Computed values

Q: What does HSE06-D3(BJ)//r2SCAN+rVV10 give for the reaction O-H* + Hf(NMe2)4 → O-Hf(NMe2)3* + HNMe2 (Hf(NMe2)4 = tetrakis(dimethylamido)hafnium) at a full inhibitor layer of trimethoxy(phenyl)silane (bound by SiPh(OMe)3 + H* → SiC8H11O2* + CH4O; 2.1 per nm²), less one molecule per cell, on a-SiO2 with a surface OH coverage of 4.1 per nm² (1.45 nm² supercell) (remark: not checked against measurements; one patch of a glass that a learned potential made; the reference layer relaxed to a lower form; the slab has a lower form)?
A: The reaction energy before product desorption, relative to the separated reactants is -2.14 eV and the reaction energy from the separated reactants to the separated products is -1.61 eV.

Q: What does RPBE//rev-vdW-DF2 give for the reaction Al(CH3CH(CH2)CH3)(N(CH3)2)* → Al(N(CH3)2)* + CH3CH(CH2)CH3* on Al-terminated Al3Ti(110) (remark: this method puts whole depositions too far uphill)?
A: The ΔrE for separately adsorbed species is 0.88 eV.

Task: estimate the HSE06 on r2SCAN geometries result for an H atom (neighbours Zn at 1.80 Å (which has 4 O), In at 2.29 Å (5 O), In at 2.41 Å (4 O); nearest O at 2.33 and 2.47 Å) with the most spin in its sphere at an O vacancy holding two H (charge +1; as two H on metals; the missing O was bonded to 3 In and 1 Zn; nearest metals In at 2.2 Å, In at 2.2 Å, In at 2.5 Å, Zn at 2.6 Å and In at 3.3 Å) in amorphous In-Zn-O with In:Zn = 2:1 (remark: a learned potential made the glass; the structure isn't a minimum in HSE06; this form is never the stable one in HSE06).
Answer: isotropic hyperfine constant A_iso of ¹H 904 MHz, smallest-magnitude eigenvalue of the ¹H hyperfine matrix 902 MHz, ¹H hyperfine coupling tensor principal component (intermediate in magnitude) 905 MHz and ¹H hyperfine interaction along the principal axis of strongest coupling 906 MHz

Q: What does CCSD(T)//ωB97X-D3(BJ) give for the dissociative (e,2e) reaction of gas-phase GeH2I2 leading to neutral GeH2I and the I⁺ ion (remark: not checked against measurements)?
A: The thermochemical reaction threshold ΔE(0 K) is 12.93 eV.

Q: What does ωB97X-D3(BJ) give for gaseous AlMeF2⁻ (doublet, anion of: difluoro(methyl)aluminium)?
A: The Hirshfeld charge of the aluminum atom is 0.12 e, the charge on the methyl ligand from Hirshfeld population analysis is -0.34 e, the Hirshfeld charge on each F atom is -0.39 e, the Hirshfeld Nα − Nβ for the Al atom is 0.80, the Hirshfeld spin population on the methyl ligand is 0.12 and the Hirshfeld atomic spin population of each F is 0.04.

Task: estimate the r2SCAN on r2SCAN+rVV10 geometries result for Sc substituting for Al paired with an N vacancy at the 180° domain wall on (11-20) in wurtzite AlN (armchair IDB, q = +1, defect sites (0.333, 0.667, 0) and (-0.333, 0.333, 0) in the nonpolar reference cell, 1 complex per 107 Å² of boundary, IDB constrained to migrate as a flat plane) (remark: not checked against measurements; uncorrected for its images' field, which can attract the wall).
Answer: largest overall uphill energy for the domain wall to get past the defect, easier of the two directions 2.327 eV and overall migration barrier of the domain wall past the defect in the harder direction 2.368 eV

Task: estimate the B2GP-PLYP-D3(BJ)//ωB97X-D3(BJ) result for the dissociative (e,2e) reaction of gas-phase CH3Br leading to neutral CH2Br and the H⁺ ion (remark: this method's mean absolute error is over its lab check's limit).
Answer: thermochemical reaction threshold ΔE(0 K) 17.76 eV

Task: estimate the optB88-vdW//rev-vdW-DF2 result for IrH(PF3)4 adsorbed on the Ir(111) surface precovered with 5.0 × 10^14 O atoms/cm² (surface cell area 1.61 nm²) (remark: the same calculation in rev-vdW-DF2 missed its lab check on clean surfaces; an adsorbed state may be short-lived).
Answer: change in adsorption energy relative to the clean surface (positive = weaker binding) -0.07 eV

Q: What does LAK ΔSCF on r2SCAN geometries give for a Si atom (bonded to 5 O at 1.63 to 1.81 Å; bonded to the added O; 3.8 Å into the amorphous SiO2 from the electrode's outer plane) at interstitial O (2.0 Å into the amorphous SiO2 from the electrode's outer plane) in a stack of amorphous HfO2 and amorphous SiO2 between TiN(001) electrodes with 1.7 more O per nm² (remark: atoms' shifts narrowly missed their lab check; one small model of the interface; the shift's zero is unsure by a few tenths of an eV; the frozen core made Si's shifts 12% too large in test molecules)?
A: The Si 2p binding energy shift with respect to the average in defect-free amorphous SiO2 at 3–5.5 Å from the metal is -0.49 eV.

Q: What does ωB97M-V//ωB97X-D3(BJ) give for gaseous La(SH)2 (name: bis(sulfanyl)lanthanum)?
A: The E(cation//cation) − E(cation//neutral) is -0.16 eV.

Q: What does r2SCAN give for an O atom (bonded to 3 In; to 3 In and 1 Zn without the defect; 2.15 Å from the defect) at interstitial H (charge -1; as a hydroxyl; nearest metals Zn at 2.6 Å, In at 2.6 Å, Zn at 3.0 Å, In at 3.0 Å and In at 3.2 Å) in amorphous In-Ga-Zn oxide (In:Ga:Zn = 5:1:3) (remark: not checked against measurements; a learned potential made the glass; it may ionize in a larger cell; metals trap two of the electrons, and in HSE06 such forms are almost never as stable as charge +1; includes a lasting rearrangement of the glass; without the cell's charged background, about 0.2 eV higher per unit of positive charge; with the core hole its sign may differ)?
A: The ΔEB(O 1s, initial state) with respect to the pristine-film O average is -0.50 eV and the O 1s BE shift (initial state only, same atom, defective minus pristine) is -0.28 eV.

Q: What does r2SCAN+rVV10//rev-vdW-DF2 give for cyclo-CH2CH2CHCHCH adsorbed on the Al/Rh-terminated RhAl(110) surface (remark: the same calculation in rev-vdW-DF2 missed its lab check)?
A: The ΔEf [CH4(g)/H2(g) reference] is 4.75 eV.

Q: What does PBEsol give for the rutile phase of TiO2 ((111) epi film at 50% of full lattice-matching strain to IrO2, sp. gr. C2/m, ideal rutile coordinates with a ≤ b) (remark: the same calculation in r2SCAN+rVV10 missed its lab check; r2SCAN+rVV10 missed a lab check of how strain shifts anatase's soft mode; undoped rutile TiO2 comes out much too soft)?
A: The soft-mode wavenumber along a is 88 cm-1, the soft TO mode frequency for E ∥ b is 88 cm-1, the soft-mode frequency (E ∥ c) is 57 cm-1, the soft-mode fraction of the ionic dielectric constant along a is 0.27, the Δε_soft/ε_ion along b is 0.27 and the Δε_soft/ε_ion along c is 0.66.

Task: estimate the r2SCAN result for an O atom (bonded to 2 In and 2 Zn at 1.90 to 2.18 Å) in amorphous In-Zn-O with In:Zn = 1:3 (no defects, quench #3) (remark: such values missed their lab check; a learned potential made the glass; the sign means little, as η is near 1).
Answer: nuclear quadrupole coupling constant C_Q of ¹⁷O 1.97 MHz and quadrupolar asymmetry parameter ηQ 0.97

Task: estimate the r2SCAN with HSE06 band edges result for the argon interstitial in GeSi3 (space group P-4m2) (atomically ordered alloy, growth limit most favourable to defect formation, argon chemical potential of 0 eV measured from the element) (remark: a lower state may be missing; not checked against measurements).
Answer: defect formation energy at the valence band maximum (q = 0) 6.14 eV and defect formation energy at mid-gap 6.14 eV

Q: What does HSE06 give for a zirconium vacancy complexed with an oxygen vacancy in monoclinic zirconium oxide (space group P21/c) (charge -3, spin 1/2, on the O site with 3 Zr at a mean 2.09 Å, about C1 symmetry, nucleus: O with 4 Zr at 2.12 to 2.28 Å, 4.93 Å from the atom with the most spin) (remark: the sign means little, as η is near 1)?
A: The quadrupolar coupling constant χ of oxygen-17 is -0.80 MHz and the electric field gradient asymmetry parameter is 0.90.

Q: What does PBEsol give for the band of the rock of CH3 bonded to N (mixed with the antisymmetric N-C stretch of CH3 bonded to N; skeletal bend at Hf bonded to N and six O; the 3rd highest in wavenumber of 3 such; one mode per cell) at the reacting site after the step SiMe3(NMe2) → SiMe3* + NMe2* on bare (-111) surface of monoclinic HfO2 (cell area 1.3 nm²) (remark: not checked against measurements; the product may have lower forms)?
A: The out-of-plane IR intensity per cell is 0.3 km/mol.

Q: What does r2SCAN on HSE06 geometries give for the hydrogen interstitial complexed with an indium vacancy in indium gallium zinc oxide (space group P2/m) (Ga and Zn ordered in rows, charge -1, spin 1/2, on the In site with 6 O at a mean 2.19 Å, about Cs symmetry, nucleus: In with 6 O at 2.10 to 2.27 Å, 2.23 Å from the atom with the most spin, mean of 2 alike)?
A: The quadrupolar coupling constant CQ of ¹¹⁵In is 143 MHz and the net spin within the atom's Voronoi cell is -0.006 electrons.

Q: What does rev-vdW-DF2//r2SCAN+rVV10 give for the reaction O-H* + Mo(NtBu)2(NMe2)2 → O-Mo(NtBu)2(NMe2)* + HNMe2 (first ligand exchange) on hydroxyl-covered α-Al2O3(0001) surface bearing 15.3 bridging OH groups nm⁻² (1.37 nm² surface cell) (remark: r2SCAN+rVV10 missed its lab check on barriers; includes a rearrangement after desorption)?
A: The effective energy barrier including the desorption step (largest climb from any state to any later state) is 0.77 eV.

Q: What does BEEF-vdW on rescaled rev-vdW-DF2 geometries give for tungsten substituting for a single silicon atom 3.5 Å beneath the nickel-terminated (100) surface of delta-Ni2Si (shortest axis b, longest axis c) (remark: the same calculation in rev-vdW-DF2 missed its lab check on pure metals; the clean slab may be magnetic; metastable, as a structure with a displaced host atom lies lower)?
A: The substitutional energy of W at the Si site (μ_W and μ_Si from the pure solids) is 2.79 eV.

Q: What does optB88-vdW//rev-vdW-DF2 give for the reaction CCHCHCHC* → CHCHCHC* + C* on Ni/Si-terminated NiSi(010) (axes b < a < c) (remark: the same calculation in rev-vdW-DF2 missed its lab check; the surface itself rearranges)?
A: The activation energy from the adsorbed reactant is 1.53 eV.

Task: estimate the HSE06 result for B on Ge's site in Ge4Se3S (space group P-1) (an ordered alloy, on the 2i site with 3 Se neighbours at a mean 2.55 Å) (remark: not checked against measurements).
Answer: highest stable charge state 1 e and q_min (lowest stable charge state) -1 e

Q: What does HSE06-D3(BJ)//r2SCAN+rVV10 give for the reaction H* + H* → H2(g) (recombinative desorption) at two top atoms that surface each other across a trough (Ge-H and Ge-H) on H-terminated Si(110) (1.25 nm² surface cell) (remark: not checked against measurements)?
A: The reaction energy ΔEr to the isolated products is 1.80 eV, the energy of reaction to the adsorbed products (desorption not included) is 1.76 eV and the desorption energy of the gaseous product is 0.05 eV.

Q: What does r2SCAN+rVV10//rev-vdW-DF2 give for AlH2(hfac) adsorbed on the Rh(111) surface (hfac: hexafluoroacetylacetonate) (remark: the same calculation in rev-vdW-DF2 missed its lab check; some starts fell apart, so it may be short-lived; the slab's lower magnetic state isn't used)?
A: The adsorption energy, with more negative values meaning stronger binding is -3.94 eV and the formation energy (reference states: Al(s), H2O(g), CH4(g), HF(g), H2(g)) is 5.65 eV.